Calculated properties

## adlayer of acac on the Co/Si-terminated CoSi2(110) surface, 1.62 nm² cell, acac: acetylacetonate
RPBE//rev-vdW-DF2 results
remark: not checked against measurements; lies above a mixture of thinner and denser layers in rev-vdW-DF2
integral formation energy per adsorbate at 4.3 nm⁻² coverage, vs. CH4(g), H2O(g) and H2(g): 7.41 eV

## C-covered Mo3Si(110) surface with Si termination (atomic C adlayer), 1.35 nm² cell
r²SCAN+rVV10//rev-vdW-DF2 results
remark: not checked against measurements; the surface itself rearranges; lies above a mixture of thinner and denser layers in rev-vdW-DF2
mean energy of formation per adsorbate from CH4(g) and H2(g) at 5.9 per nm²: 2.55 eV
mean energy of formation per adsorbate from CH4(g) and H2(g) at 11.8 per nm²: 2.35 eV

## atomic Cl(ads) layer on ZrSi2(021) (Si-term., c < a < b), 0.92 nm² cell
optB88-vdW//rev-vdW-DF2 results
remark: not checked against measurements; the surface itself rearranges; at best metastable in rev-vdW-DF2; may be far too high, as forms that rebuild the surface were set aside
E_f per adsorbate at 12.0 nm⁻² (average, referenced to Cl2(g)): -1.83 eV

## SiH/W(110), 1.14 nm² cell
rev-vdW-DF2 results
mean energy of formation per adsorbate from SiH4(g) and H2(g) at 14.1 per nm²: -1.09 eV